Simulation summary

Within PET-MAD-S 1.6+D3(BJ) (machine-learned potential), A-type lanthanum oxide (+1.5% strain applied along the [1-100] axis) is found to have an energy relative to the unstrained cell of 0.831 meV/atom and a uniaxial stress, positive in tension of 1.082 GPa.

Within SevenNet-0 (machine-learned potential), Ba1 In3 Mg1 (I-4m2, tetragonal) (ε_biax = -0.5% in the (001) plane) is found to have an energy relative to the unstrained cell of 0.165 meV/atom and a mean in-plane stress, positive in tension of -0.176 GPa.

Within PBEsol, γ-magnesium orthogermanate (ε_biax = -1% in the (001) plane) is found to have an energy relative to the unstrained cell of 1.908 meV/atom and a mean in-plane stress, positive in tension of -3.078 GPa.

Within r2SCAN, Al1 Ga2 N4 Sc1 (P-42m, tetragonal) (ε_biax = -1.6% in the (100) plane) is found to have an energy relative to the unstrained cell of 4.240 meV/atom and a mean in-plane stress, positive in tension of -3.670 GPa.

Within PET-MAD-S 1.6 (machine-learned potential), Al2 As1 In2 P3 (P-4m2, tetragonal) (+1.5% strain applied along the [110] axis) is found to have an energy relative to the unstrained cell of 1.199 meV/atom and a uniaxial stress, positive in tension of 1.069 GPa.

Within PBEsol, N2 Se1 Th2 (P-3m1, trigonal) (+1% strain applied along the [1-100] axis) is found to have an energy relative to the unstrained cell of 0.886 meV/atom and a uniaxial stress, positive in tension of 1.488 GPa.

full-Heusler Fe2GaV (ε_biax = -0.75% in the (001) plane) was studied in r2SCAN+SOC, where its energy relative to the unstrained cell equals 1.873 meV/atom and its mean in-plane stress, positive in tension equals -3.546 GPa.

Within SevenNet-0 (machine-learned potential), Au1 Ca2 P2 Pt1 (P-6m2, hexagonal) (biaxially strained by +4.5% in the (001) plane, cell otherwise fixed) is found to have an energy relative to the unstrained cell of 35.42 meV/atom and a mean in-plane stress, positive in tension of 5.462 GPa.